Computed values

* Ru2Al3 [I4/mmm], free-standing 0.92 nm diameter [100] nanowire, 15 atoms per repeat, as Al9Ru6, 300 K, current along the wire: PBEsol on rescaled r²SCAN geometries (remark: not checked against measurements) ballistic conductance at E − EF = -0.2 eV 8.19 G₀, ballistic conductance at E − EF = -0.1 eV 6.74 G₀, ballistic conductance at E − EF = +0.1 eV 6.80 G₀, ballistic conductance at E − EF = +0.2 eV 6.15 G₀
* Re [P63/mmc], free-standing 1.05 nm diameter [10-10] nanowire, 28 atoms per repeat, 300 K, current along the wire: r2SCAN meta-GGA (remark: not checked against measurements; magnetic here, unlike the bulk, perhaps spuriously; functionals differ widely on its moments) conductance in the ballistic limit 5.94 G₀, ballistic conductance per unit area 0.534 ×10¹⁵ S/m², ballistic conductance per unit area relative to bulk 0.480, fraction of bulk conductivity at the same constant scattering time 0.197, majority-spin fraction of the ballistic conductance 52 %
* PtAl2 (platinum dialuminide) [Fm-3m, #225], unsupported Ø 0.82 nm nanowire with [100] axial orientation, made, 18 atoms per repeat, as Al12Pt6, 300 K, current along the wire: PBEsol on rescaled r²SCAN geometries (remark: not checked against measurements) conductance in the ballistic limit 3.96 G₀, ballistic conductance per unit area 0.589 ×10¹⁵ S/m², ballistic conductance per unit area relative to bulk 0.638, fraction of bulk conductivity at the same constant scattering time 0.386
* Al3Ir [P63/mmc, #194], unsupported Ø 0.92 nm nanowire with [10-10] axial orientation, made, 32 atoms per repeat, as Al24Ir8, 300 K, current along the wire: RPBE on rescaled r²SCAN geometries (remark: not checked against measurements; partly reconstructed from the ideal cut) conductance in the ballistic limit 3.21 G₀, ballistic conductance per unit area 0.367 ×10¹⁵ S/m², ballistic conductance per unit area relative to bulk 1.44, fraction of bulk conductivity at the same constant scattering time 0.683
* Pt2Si [I4/mmm], free-standing 0.63 nm diameter [100] nanowire, 8 atoms per repeat, as Pt5Si3, 300 K, current along the wire: RPBE on rescaled r²SCAN geometries (remark: not checked against measurements; partly reconstructed from the ideal cut) ballistic conductance at E − EF = -0.2 eV 3.27 G₀, ballistic conductance at E − EF = -0.1 eV 3.44 G₀, ballistic conductance at E − EF = +0.1 eV 1.94 G₀, ballistic conductance at E − EF = +0.2 eV 2.00 G₀
* RuSi (ruthenium monosilicide) [Pm-3m, #221], unsupported Ø 0.87 nm nanowire with [111] axial orientation, made, 24 atoms per repeat, as Ru12Si12, 300 K, current along the wire: PBEsol on rescaled r²SCAN geometries (remark: not checked against measurements) conductance in the ballistic limit 6.91 G₀, ballistic conductance per unit area 0.912 ×10¹⁵ S/m², ballistic conductance per unit area relative to bulk 2.00, fraction of bulk conductivity at the same constant scattering time 0.681
* TaC (tantalum monocarbide) [Fm-3m, #225], unsupported Ø 0.44 nm nanowire with [100] axial orientation, made, 6 atoms per repeat, as Ta3C3, 300 K, current along the wire: RPBE on rescaled r²SCAN geometries (remark: not checked against measurements; very sensitive to the Fermi level) ballistic conductance at E − EF = -0.2 eV 1.00 G₀, ballistic conductance at E − EF = -0.1 eV 1.00 G₀, ballistic conductance at E − EF = +0.1 eV 1.99 G₀, ballistic conductance at E − EF = +0.2 eV 2.79 G₀
* Rh [Fm-3m], free-standing 1.67 nm diameter [110] nanowire, 43 atoms per repeat, 300 K, current along the wire: r2SCAN meta-GGA (remark: not checked against measurements; magnetic here, unlike the bulk, perhaps spuriously; functionals differ widely on its moments) conductance in the ballistic limit 42.4 G₀, ballistic conductance per unit area 1.49 ×10¹⁵ S/m², ballistic conductance per unit area relative to bulk 0.645, fraction of bulk conductivity at the same constant scattering time 0.385, majority-spin fraction of the ballistic conductance 51 %
* RhSi (rhodium monosilicide) [P213, #198], unsupported Ø 0.44 nm nanowire with [110] axial orientation, made, 8 atoms per repeat, as Rh4Si4, 300 K, current along the wire: RPBE on rescaled r²SCAN geometries (remark: not checked against measurements; partly reconstructed from the ideal cut; run without spin, though it may be magnetic) ballistic conductance at E − EF = -0.1 eV 1.58 G₀
* HfN (hafnium mononitride) [Fm-3m, #225], unsupported Ø 0.44 nm nanowire with [100] axial orientation, made, 6 atoms per repeat, as Hf3N3, 300 K, current along the wire: RPBE on rescaled r²SCAN geometries (remark: not checked against measurements; run without spin, though it may be magnetic) conductance in the ballistic limit 1.40 G₀, ballistic conductance per unit area 0.696 ×10¹⁵ S/m², ballistic conductance per unit area relative to bulk 0.668, fraction of bulk conductivity at the same constant scattering time 0.306
* Ru2Si [Pnma, #62], unsupported Ø 0.93 nm nanowire with [010] axial orientation, made, 21 atoms per repeat, as Ru14Si7, 300 K, current along the wire: r2SCAN meta-GGA (remark: not checked against measurements; magnetic here, unlike the bulk, perhaps spuriously; functionals differ widely on its moments; another spin state competes) ballistic conductance at E − EF = -0.2 eV 4.07 G₀, ballistic conductance at E − EF = -0.1 eV 3.87 G₀, ballistic conductance at E − EF = +0.1 eV 3.17 G₀, ballistic conductance at E − EF = +0.2 eV 3.80 G₀
* Cu2Al3 [P-3m1, #164], unsupported Ø 0.62 nm nanowire with [10-10] axial orientation, made, 15 atoms per repeat, as Al9Cu6, 300 K, current along the wire: PBEsol on rescaled r²SCAN geometries (remark: not checked against measurements; run without spin, though it may be magnetic) ballistic conductance at E − EF = -0.2 eV 2.85 G₀, ballistic conductance at E − EF = -0.1 eV 2.92 G₀, ballistic conductance at E − EF = +0.1 eV 2.23 G₀, ballistic conductance at E − EF = +0.2 eV 1.92 G₀